Q: What does RPBE give for I trapped at a vacancy in Ni [Fm-3m] (ferromagnetic) (remark: not checked against measurements; the lowest interstitial has a host atom off its site, which may take a high barrier to reach; in the undisturbed crystal it would dissolve less, bind to vacancies more strongly and perhaps move faster; the small cell strains the interstitial, raising its energy)?
A: The log₁₀ c_v for 50% I trapping at 100 °C (c_v in vacancies per host atom) is -71.8, the log₁₀ c_v for 50% I trapping at 400 °C (c_v in vacancies per host atom) is -39.1 and the log₁₀ c_v for 50% I trapping at 800 °C (c_v in vacancies per host atom) is -24.0.